Al₃NiCo₂ in P4/mmm, same cell size and shape as Co₂PtAl₃ by PBEsol+SOC => density of states within about 0.2 eV of the Fermi level 0.414 states/eV per atom
KSeBiS in Cm by HSE06 (remark: doubtful: this method may have relaxed the cell to another structure than the given one) => volume 33.7 Å³ per atom